First-principles data

| Compound | Case | Theory | Remark | Fermi level, counted upwards from the conduction band minimum, at which the ion takes two electrons and parts into a neutral O vacancy and a distant ion (charge +1) [eV] |
|---|---|---|---|---|
| substitutional chlorine impurity (Cl_O) in low-density (5.53 g cm⁻³) amorphous InGaZnO4 | O site, original bond lengths Zn–O 2.07 Å, In–O 2.09 Å, In–O 2.15 Å, Zn–O 2.17 Å | HSE06 (relaxed in HSE06) | a learned potential made the glass; not checked against measurements; one site in one model; includes a lasting rearrangement of the glass | 0.31 |